DFT (r2SCAN) predicts that the Σ83 (735)[11-2] symmetric tilt grain boundary in fcc Ag has a nearest-neighbour Ag–Ag spacing (minimum) of 2.68 Å.